Calculated properties

Crystal, Case, Method, Remark, Solute segregation energy to the lowest-energy site from a substitutional site in bulk Mo (negative if bound) [eV]
F at the Σ17 (530)[001] STGB in bcc Mo, areal solute density 1/0.87 nm⁻², RPBE, the same calculation in r2SCAN missed its lab check, -2.07